DFT results

| formula | system | method | remark | transition level above valence band of In0.5Ga0.5As (-1/-2) [eV] |
|---|---|---|---|---|
| an As dangling bond (backed by one As, one Ga and one In) with added H near the interface of Al2O3 on As-terminated In0.5Ga0.5As(001) | 0.9 Å into the In0.5Ga0.5As from interface 1, the upper As-terminated (001) face of In0.5Ga0.5As against Al2O3 | hybrid DFT (HSE06) | one site in one model; a metastable level; a lower structure may be missing; includes a wider rearrangement of the stack; the defect moves or rebonds away from this site; this method missed its lab check | 0.03 |